## RuSn2 in I4/mcm, r2SCAN structure
DFT (r2SCAN) results
ballistic conductance per area (across the (001) plane): 0.603 ×10¹⁵ S/m²
ballistic conductance per area (across the (100) plane): 0.742 ×10¹⁵ S/m²
ballistic conductance per area (across the (110) plane): 0.692 ×10¹⁵ S/m²
ballistic conductance per area (across the (101) plane): 0.670 ×10¹⁵ S/m²
ballistic conductance per area (across the (111) plane): 0.668 ×10¹⁵ S/m²

## BaPdSi3 in I4mm, r2SCAN structure
hybrid DFT (HSE06) results
ballistic conductance per area (across the (001) plane): 0.339 ×10¹⁵ S/m²
ballistic conductance per area (across the (100) plane): 0.537 ×10¹⁵ S/m²
ballistic conductance per area (across the (110) plane): 0.544 ×10¹⁵ S/m²
ballistic conductance per area (across the (101) plane): 0.517 ×10¹⁵ S/m²
ballistic conductance per area (across the (111) plane): 0.533 ×10¹⁵ S/m²

## Y4PdGa12 in Im-3m, r2SCAN structure
r2SCAN + spin-orbit coupling results
ballistic conductance per area (across the (001) plane): 0.278 ×10¹⁵ S/m²
ballistic conductance per area (across the (110) plane): 0.277 ×10¹⁵ S/m²
ballistic conductance per area (across the (111) plane): 0.284 ×10¹⁵ S/m²

## B31 NiSi
TASK results
remark: not checked against measurements
ballistic conductance per area (across the (001) plane): 0.512 ×10¹⁵ S/m²
ballistic conductance per area (across the (100) plane): 0.633 ×10¹⁵ S/m²
ballistic conductance per area (across the (010) plane): 0.553 ×10¹⁵ S/m²
ballistic conductance per area (across the (110) plane): 0.593 ×10¹⁵ S/m²
ballistic conductance per area (across the (101) plane): 0.618 ×10¹⁵ S/m²
ballistic conductance per area (across the (011) plane): 0.556 ×10¹⁵ S/m²

## full-Heusler Ni2NbGa, r2SCAN structure
DFT (r2SCAN) results
remark: the lattice has imaginary phonons at 295 K in one or more functionals
ballistic conductance per area (across the (001) plane): 0.576 ×10¹⁵ S/m²
ballistic conductance per area (across the (110) plane): 0.596 ×10¹⁵ S/m²
ballistic conductance per area (across the (111) plane): 0.619 ×10¹⁵ S/m²

## Hf2Zn in I4/mmm, r2SCAN structure
r2SCAN + spin-orbit coupling results
ballistic conductance per area (across the (001) plane): 0.380 ×10¹⁵ S/m²
ballistic conductance per area (across the (100) plane): 0.652 ×10¹⁵ S/m²
ballistic conductance per area (across the (110) plane): 0.649 ×10¹⁵ S/m²
ballistic conductance per area (across the (101) plane): 0.637 ×10¹⁵ S/m²
ballistic conductance per area (across the (111) plane): 0.643 ×10¹⁵ S/m²

## Pd5SnSi in P4/mmm, r2SCAN structure
LAK results
ballistic conductance per area (across the (001) plane): 0.296 ×10¹⁵ S/m²
ballistic conductance per area (across the (100) plane): 0.275 ×10¹⁵ S/m²
ballistic conductance per area (across the (110) plane): 0.288 ×10¹⁵ S/m²
ballistic conductance per area (across the (101) plane): 0.280 ×10¹⁵ S/m²
ballistic conductance per area (across the (111) plane): 0.282 ×10¹⁵ S/m²

## H-phase Ti2AlC, r2SCAN structure
DFT (r2SCAN) results
ballistic conductance per area (across the (0001) plane): 0.182 ×10¹⁵ S/m²
ballistic conductance per area (across the (10-10) plane): 0.542 ×10¹⁵ S/m²
ballistic conductance per area (across the (11-20) plane): 0.520 ×10¹⁵ S/m²
ballistic conductance per area (across the (10-11) plane): 0.538 ×10¹⁵ S/m²

## Au3In2 in P-3m1, r2SCAN structure
LAK results
remark: the lattice has imaginary phonons at 295 K in one or more functionals
ballistic conductance per area (across the (0001) plane): 0.461 ×10¹⁵ S/m²
ballistic conductance per area (across the (10-10) plane): 0.583 ×10¹⁵ S/m²
ballistic conductance per area (across the (11-20) plane): 0.565 ×10¹⁵ S/m²
ballistic conductance per area (across the (10-11) plane): 0.565 ×10¹⁵ S/m²

## RuAl6 in Cmcm, r2SCAN structure, axes b < a < c
LAK results
ballistic conductance per area (across the (111) plane): 0.312 ×10¹⁵ S/m²

## BaAl2 in Fd-3m, r2SCAN structure
DFT (PBEsol) results
ballistic conductance per area (across the (001) plane): 0.506 ×10¹⁵ S/m²
ballistic conductance per area (across the (110) plane): 0.518 ×10¹⁵ S/m²
ballistic conductance per area (across the (111) plane): 0.522 ×10¹⁵ S/m²

## Mg3Ni2Ga in Fd-3m, r2SCAN structure
hybrid DFT (HSE06) results
ballistic conductance per area (across the (001) plane): 0.507 ×10¹⁵ S/m²
ballistic conductance per area (across the (110) plane): 0.526 ×10¹⁵ S/m²
ballistic conductance per area (across the (111) plane): 0.494 ×10¹⁵ S/m²

## D022 TaNi3
r2SCAN + spin-orbit coupling results
remark: not checked against measurements
ballistic conductance per area (across the (001) plane): 0.514 ×10¹⁵ S/m²
ballistic conductance per area (across the (100) plane): 0.554 ×10¹⁵ S/m²
ballistic conductance per area (across the (110) plane): 0.603 ×10¹⁵ S/m²
ballistic conductance per area (across the (101) plane): 0.546 ×10¹⁵ S/m²
ballistic conductance per area (across the (111) plane): 0.592 ×10¹⁵ S/m²
ballistic conductance per area (mean over all planes): 0.560 ×10¹⁵ S/m²

## D011 Al3Ni
TASK results
remark: not checked against measurements
ballistic conductance per area (across the (001) plane): 0.465 ×10¹⁵ S/m²
ballistic conductance per area (across the (100) plane): 0.412 ×10¹⁵ S/m²
ballistic conductance per area (across the (010) plane): 0.517 ×10¹⁵ S/m²
ballistic conductance per area (across the (110) plane): 0.480 ×10¹⁵ S/m²
ballistic conductance per area (across the (101) plane): 0.446 ×10¹⁵ S/m²
ballistic conductance per area (across the (011) plane): 0.475 ×10¹⁵ S/m²

## ScNiGa2 in Cmcm, r2SCAN structure, axes a < c < b
DFT (PBEsol) results
ballistic conductance per area (across the (001) plane): 0.382 ×10¹⁵ S/m²
ballistic conductance per area (across the (100) plane): 0.577 ×10¹⁵ S/m²
ballistic conductance per area (across the (010) plane): 0.402 ×10¹⁵ S/m²
ballistic conductance per area (across the (110) plane): 0.562 ×10¹⁵ S/m²
ballistic conductance per area (across the (101) plane): 0.541 ×10¹⁵ S/m²
ballistic conductance per area (across the (011) plane): 0.432 ×10¹⁵ S/m²

## TlCu4S3 in P4/mmm, r2SCAN structure
DFT (r2SCAN) results
ballistic conductance per area (across the (001) plane): 0.134 ×10¹⁵ S/m²
ballistic conductance per area (across the (100) plane): 0.328 ×10¹⁵ S/m²
ballistic conductance per area (across the (110) plane): 0.295 ×10¹⁵ S/m²
ballistic conductance per area (across the (101) plane): 0.308 ×10¹⁵ S/m²
ballistic conductance per area (across the (111) plane): 0.287 ×10¹⁵ S/m²

## ε-Cu3Sn in Pmmn, with the a axis shorter than b
LAK results
remark: not checked against measurements
ballistic conductance per area (across the (111) plane): 0.779 ×10¹⁵ S/m²
ballistic conductance per area (mean over all planes): 0.772 ×10¹⁵ S/m²

## YRh2Si in P6_3/mmc, r2SCAN structure
r2SCAN + spin-orbit coupling results
ballistic conductance per area (across the (0001) plane): 0.447 ×10¹⁵ S/m²
ballistic conductance per area (across the (10-10) plane): 0.152 ×10¹⁵ S/m²
ballistic conductance per area (across the (11-20) plane): 0.153 ×10¹⁵ S/m²
ballistic conductance per area (across the (10-11) plane): 0.204 ×10¹⁵ S/m²

## Zr5Ir3 in P6_3/mcm, r2SCAN structure
DFT (r2SCAN) results
ballistic conductance per area (across the (0001) plane): 0.538 ×10¹⁵ S/m²
ballistic conductance per area (across the (10-10) plane): 0.281 ×10¹⁵ S/m²
ballistic conductance per area (across the (11-20) plane): 0.280 ×10¹⁵ S/m²
ballistic conductance per area (across the (10-11) plane): 0.483 ×10¹⁵ S/m²

## OsSi in Pm-3m, r2SCAN structure
DFT (PBEsol) results
ballistic conductance per area (across the (001) plane): 0.455 ×10¹⁵ S/m²
ballistic conductance per area (across the (110) plane): 0.484 ×10¹⁵ S/m²
ballistic conductance per area (across the (111) plane): 0.500 ×10¹⁵ S/m²

## NbRh3 in P6_3/mmc, r2SCAN structure
LAK results
ballistic conductance per area (across the (0001) plane): 0.813 ×10¹⁵ S/m²
ballistic conductance per area (across the (10-10) plane): 0.743 ×10¹⁵ S/m²
ballistic conductance per area (across the (11-20) plane): 0.739 ×10¹⁵ S/m²
ballistic conductance per area (across the (10-11) plane): 0.867 ×10¹⁵ S/m²

## C15 Al2Sc in Fd-3m
RPBE results
remark: not checked against measurements
ballistic conductance per area (across the (001) plane): 0.518 ×10¹⁵ S/m²
ballistic conductance per area (across the (110) plane): 0.533 ×10¹⁵ S/m²
ballistic conductance per area (across the (111) plane): 0.533 ×10¹⁵ S/m²
ballistic conductance per area (mean over all planes): 0.531 ×10¹⁵ S/m²

## CsCl-type TiRe, r2SCAN structure
hybrid DFT (HSE06) results
ballistic conductance per area (across the (001) plane): 1.22 ×10¹⁵ S/m²
ballistic conductance per area (across the (110) plane): 1.18 ×10¹⁵ S/m²
ballistic conductance per area (across the (111) plane): 1.18 ×10¹⁵ S/m²

## Pt3In7 in Im-3m, r2SCAN structure
r2SCAN + spin-orbit coupling results
ballistic conductance per area (across the (001) plane): 0.356 ×10¹⁵ S/m²
ballistic conductance per area (across the (110) plane): 0.336 ×10¹⁵ S/m²
ballistic conductance per area (across the (111) plane): 0.338 ×10¹⁵ S/m²

## Zr2Cu in I4/mmm, r2SCAN structure
LAK results
remark: the lattice has imaginary phonons at 295 K in one or more functionals
ballistic conductance per area (across the (001) plane): 0.328 ×10¹⁵ S/m²
ballistic conductance per area (across the (100) plane): 0.485 ×10¹⁵ S/m²
ballistic conductance per area (across the (110) plane): 0.468 ×10¹⁵ S/m²
ballistic conductance per area (across the (101) plane): 0.476 ×10¹⁵ S/m²
ballistic conductance per area (across the (111) plane): 0.467 ×10¹⁵ S/m²

## ScNi2Si2 in I4/mmm
r2SCAN + spin-orbit coupling results
remark: not checked against measurements
ballistic conductance per area (across the (001) plane): 0.978 ×10¹⁵ S/m²
ballistic conductance per area (across the (100) plane): 0.728 ×10¹⁵ S/m²
ballistic conductance per area (across the (110) plane): 0.690 ×10¹⁵ S/m²
ballistic conductance per area (across the (101) plane): 0.776 ×10¹⁵ S/m²
ballistic conductance per area (across the (111) plane): 0.719 ×10¹⁵ S/m²
ballistic conductance per area (mean over all planes): 0.820 ×10¹⁵ S/m²

## ScRuGe in P-62m, r2SCAN structure
LAK results
ballistic conductance per area (across the (0001) plane): 0.476 ×10¹⁵ S/m²
ballistic conductance per area (across the (10-10) plane): 0.0578 ×10¹⁵ S/m²
ballistic conductance per area (across the (11-20) plane): 0.0583 ×10¹⁵ S/m²
ballistic conductance per area (across the (10-11) plane): 0.413 ×10¹⁵ S/m²

## Na3AgIn2 in Fd-3m, r2SCAN structure
DFT (r2SCAN) results
ballistic conductance per area (across the (001) plane): 0.225 ×10¹⁵ S/m²
ballistic conductance per area (across the (110) plane): 0.226 ×10¹⁵ S/m²
ballistic conductance per area (across the (111) plane): 0.219 ×10¹⁵ S/m²

## Nb2AlC MAX phase in P6_3/mmc
RPBE results
remark: not checked against measurements
ballistic conductance per area (across the (0001) plane): 0.282 ×10¹⁵ S/m²
ballistic conductance per area (across the (10-10) plane): 0.646 ×10¹⁵ S/m²
ballistic conductance per area (across the (11-20) plane): 0.649 ×10¹⁵ S/m²
ballistic conductance per area (across the (10-11) plane): 0.639 ×10¹⁵ S/m²
ballistic conductance per area (mean over all planes): 0.552 ×10¹⁵ S/m²

## LiSr2Ge3 in Fmmm, r2SCAN structure, axes a < b < c
r2SCAN + spin-orbit coupling results
ballistic conductance per area (across the (001) plane): 0.0709 ×10¹⁵ S/m²
ballistic conductance per area (across the (100) plane): 0.108 ×10¹⁵ S/m²
ballistic conductance per area (across the (010) plane): 0.0538 ×10¹⁵ S/m²
ballistic conductance per area (across the (110) plane): 0.0865 ×10¹⁵ S/m²
ballistic conductance per area (across the (101) plane): 0.100 ×10¹⁵ S/m²
ballistic conductance per area (across the (011) plane): 0.0672 ×10¹⁵ S/m²

## Pt2Al in Pnma, r2SCAN structure, axes b < a < c
r2SCAN + spin-orbit coupling results
ballistic conductance per area (across the (001) plane): 0.513 ×10¹⁵ S/m²
ballistic conductance per area (across the (100) plane): 0.318 ×10¹⁵ S/m²
ballistic conductance per area (across the (010) plane): 0.450 ×10¹⁵ S/m²
ballistic conductance per area (across the (110) plane): 0.416 ×10¹⁵ S/m²
ballistic conductance per area (across the (101) plane): 0.397 ×10¹⁵ S/m²
ballistic conductance per area (across the (011) plane): 0.491 ×10¹⁵ S/m²

## L12 YTl3, r2SCAN structure
r2SCAN + spin-orbit coupling results
ballistic conductance per area (across the (001) plane): 0.572 ×10¹⁵ S/m²
ballistic conductance per area (across the (110) plane): 0.571 ×10¹⁵ S/m²
ballistic conductance per area (across the (111) plane): 0.559 ×10¹⁵ S/m²